compound & symmetry & system & theory & remark & result \\
\hline
bulk HfF4 & C2/c & etch reaction HfF4(s) + 4 iPrOH(g) → Hf(OiPr)4(g) + 4 HF(g) & RPBE//r2SCAN+rVV10 & only r2SCAN+rVV10 has a lab check's verdict & overall reaction energy per removed atom 2.70 eV \\
reaction SiCl4* → SiCl3* + Cl* on Si-terminated tetragonal MoSi2(112) precovered with 3.6 (Cp) per nm² & - & surface cell area 1.65 nm² & harmonic transition-state theory on r2SCAN+rVV10//rev-vdW-DF2 & the same calculation in rev-vdW-DF2 missed its lab check on clean surfaces' barriers; the barrier may be too high, as the path starts above the reactants' lowest state; the layer rearranges into a higher form than its reference, and a lower one may exist; the search may have missed a lower arrangement of the layer; the saddle is mainly another motion than the bond's breaking; may be too fast, as any rise to the separated fragments isn't counted & lg(k_fwd/s⁻¹) at 200 °C -17.5; lg(k_fwd/s⁻¹) at 300 °C -12.4; lg(k_fwd/s⁻¹) at 400 °C -8.8; log₁₀ of the reaction probability per gas-surface collision at 300 °C, without blocking by the layer -25.0 \\
Al(CH3)2Cl* → Al(CH3)Cl* + CH3* on Cl-precovered (6.6 nm⁻²) Al/Co-terminated CoAl(110) & - & surface cell area 0.91 nm² & RPBE//rev-vdW-DF2 & an adsorbed state may be short-lived; may include the slab's own magnetism; the program warned about an electronic state; the layer rearranges into a higher form than its reference, and a lower one may exist; the reactant is unbound in this method, so this means little & activation energy from the adsorbed reactant 0.40 eV \\
amorphous In-Zn mixed oxide with a molar In-to-Zn ratio of 5:1 & - & 60 In atoms, pristine structure from quench run 4 & r²SCAN & not checked against measurements; a learned potential made the glass & initial-state In 1s XPS shift (std. dev. over atoms) 0.28 eV; lowest In 1s binding energy relative to the mean over In atoms (initial state) -0.55 eV; largest upward shift of the In 1s core-level binding energy from its site-averaged value (initial-state model) 0.64 eV \\
ordered Hf0.5Zr0.5O2 & Pc, monoclinic & Sc–vacancy defect pair (Sc_{Hf}–V_{O}), O site, 2 Hf + 2 Zr neighbours at a mean 2.19 Å, net moment 0 μB at charge -1 and 1 μB at charge -2 & HSE06 & the pair isn't bound at some charges; such values missed their lab check & structural relaxation energy of the q = -1 state from the atomic positions of the q = -2 state 0.81 eV; SHR in charge state -1, from the geometry of charge state -2 19; accepting-mode phonon energy ħΩ for charge state -1, along the -1/-2 configuration coordinate 33 meV; accepting-mode phonon energy ħΩ for charge state -2, along the -1/-2 configuration coordinate 32 meV \\
Mo(PF3)6 on Mo(110) with 1.7 preadsorbed PF3 per nm² & - & surface cell area 1.75 nm² & rev-vdW-DF2 & - & adsorbate net charge from Bader charge analysis -0.13 e; change in surface work function after adsorption -0.27 eV; largest harmonic frequency of the adsorbed species 910 1/cm \\
[Zn(H2O)6]²⁺ + C4H13N3 = [Zn(C4H13N3)(H2O)3]²⁺ + 3 H2O (aqueous) & - & ligand, in any protonation state: diethylenetriamine & DLPNO-CCSD(T)/CBS//B3LYP-D4 plus ωB97M-V/SMD solvation with no outer waters & the same calculation in ωB97M-V/SMD missed its lab check; the method's mean absolute error on like measurements is 9.5 log units & log10 of the complex formation constant at 25 °C 18.7 \\
Pt adatom on Cl-precovered (5.1 per nm²), Si-terminated PtSi(011) (axes b < a < c) & - & surface cell area 1.58 nm² & RPBE//rev-vdW-DF2 & the same calculation in rev-vdW-DF2 missed its lab check on clean surfaces; the surface itself rearranges & formation energy with respect to Pt(s) 0.96 eV; E_ads − E_ads(clean surface), positive if weaker 0.54 eV \\
α-Al2O3 & R-3c & C on O's site next to Zn on Al's site, charge -1, spin 1, about C1 symmetry, nucleus: O with 3 Al at 1.82 to 1.93 Å and 1 Zn at 1.96 Å, 2.88 Å from the atom with the most spin & PBEsol on HSE06 geometries & - & ¹⁷O isotropic hyperfine coupling constant -14.8 MHz; electron–nuclear dipolar coupling constant T for ¹⁷O (A∥ = A_iso + 2T) -3.29 MHz; ¹⁷O nuclear quadrupole coupling e²Qq/h 2.15 MHz; spin density integrated over the atom's Voronoi cell 0.044 electrons \\
tetragonal P42/nmc Hf0.5Zr0.5O2 with Ga and P substituting 3.12% and 3.12% of the cations, respectively & - & σ = 0, single SQS configuration, Hf15Zr15GaPO64 & r²SCAN & not checked against measurements & calculated Eg (counting any defect levels) 4.74 eV \\
aqueous oxidation of the Si-H bond of Si-H at a corner of a ten-atom cage cut from silicon and capped with H, as on a (111) face (a cluster model of silicon) by ClO⁻ & - & etchant conc. 1 M, 3 added explicit waters, alternate to the lowest path located, single-step oxidation mechanism & ωB97M-V/SMD//B3LYP-D4 & this method missed its lab check; only the oxidant's O transfer was searched, and its Cl transfer may be much faster & activation free energy at 25 °C (largest rise from the reactants or any earlier minimum) 101.4 kJ mol⁻¹ \\
amorphous Ga-Zn mixed oxide with a molar Ga-to-Zn ratio of 1:5 & - & O atom (bonded to 1 Ga and 3 Zn; 2.87 Å from the defect) at interstitial H (charge -1; as H on metal; nearest metals Zn at 1.7 Å, Zn at 1.8 Å, Zn at 2.8 Å, Zn at 3.3 Å and Zn at 3.4 Å) & r²SCAN & such values missed their lab check; a learned potential made the glass; usually not the lowest form at this charge & ¹⁷O quadrupolar coupling constant C_Q 4.00 MHz; EFG asymmetry parameter η 0.41 \\